Computed values

At the r²SCAN+rVV10 level, the (111) surface of CuGeON (Pmc21) (remark: may be polar) shows a surface energy of 1.5 J/m². At the DFT (r2SCAN) level, the (001) surface of Sr8Zr7RuO24 (P-1) shows a surface energy of 1.2 J/m².